According to LDA, the (100) surface of WZnAl2 [I-4m2] (9.2 Å film) has a WF of 4.59 eV.
At the MACE-MPA-0 (machine-learned potential) level, Ba₃Mg₆Pt₃AgAu₂ [Fmm2] shows an E_form of -0.63 eV/atom.
According to PET-OMat-S (machine-learned potential), Nb₄W₃C₃N₄ [P3m1] has an E_form of -0.62 eV/atom.
At the r²SCAN level, the (010) surface of La₂AgF₈ [C2/m] (5.6 Å thick film) shows a WF of 5.87 eV.
According to HSE06, KPtF6 [R-3m] has a theoretical electronic band gap of 0.00 eV.
At the HSE06 level, the (100) surface of LaRhPdGa2 [P4/nmm] (6.5 Å film) shows a density of states within about 0.2 eV of the Fermi energy of 0.552 states/eV per atom.
At the PET-OMat-S (machine-learned potential) level, MgPdAuZn [F4̄3m] shows a K0 of 105 GPa.
At the HSE06 level, a (111)-oriented film of SrTl₃ (ca. 8 Å thick, outermost strontium exchanged for lanthanum) shows a theoretical electronic band gap of 0.00 eV.
According to PBEsol, a neutral Cu-on-Hf antisite defect (Cu_{Hf}) in Hf₃RhCoCuAl₃ [P6̄] (supercell of 27 atoms) has a density of states within about 0.4 eV of the Fermi energy of 0.499 states/eV per atom.
At the r²SCAN level, the (010) surface of Ca3Pd4Sn2 [C2/m] (9.0 Å film) shows an average nearest-neighbour interatomic distance of 2.757 Å, a film thickness (nucleus to nucleus) of 7.022 Å and a minimum interatomic distance of 2.604 Å.
At the PET-MAD-S 1.6 (machine-learned potential) level, PbSiC₂ [Amm2] shows an average volume per atom of 15.7 Å^3/atom.
At the PBEsol level, a neutral Hf-on-Nb antisite in K3HfNb2O9 [P-3m1] (30-atom cell) shows a density of states within about 0.4 eV of the Fermi energy of 0.470 states/eV per atom.